PBEsol on r²SCAN geometries predicts that one impact of a neutral 5 eV O atom on amorphous SiO2 bearing F, in a rearranged configuration (polar angle 0°, aim 0.1 Å from highest Si, trajectory clearing F at 0.8 Å above the top by 0.89 Å and Si at 0.4 Å below the top by 0.10 Å, T_slab = 0 K) (remark: not checked against measurements; one trajectory, not a mean; a learned potential made the glass) has an energy of the relaxed slab containing the O, plus the ejecta at rest, minus that of the untouched slab and the free projectile of -1.75 eV.

RPBE on r²SCAN geometries gives one impact of a neutral 5 eV Cl atom on Si(100)-(2×1), with one F on each dimer atom (incident along the normal, on a line that passes 1.31 Å from Si 2.5 Å below the top and 0.63 Å from Si 3.9 Å below the top, slab at 0 K) (remark: not checked against measurements; one trajectory, not a mean) an energy of the relaxed slab containing the Cl, plus the ejecta at rest, minus that of the untouched slab and the free projectile of -1.29 eV.